Computed values

CrFeNi$_{6}$ (P4/mmm, no. 123) by DFT (r2SCAN) (remark: metallic, and in good metals electrons carry most of the heat) → bulk-to-shear modulus ratio 1.95, longitudinal sound velocity v$_{L}$ 6.14 km s⁻¹, speed of sound (transverse waves) 3.39 km s⁻¹, average sound velocity 3.78 km s⁻¹, Debye temp. 506 K, minimum lattice thermal conductivity 1.5 W/(m K)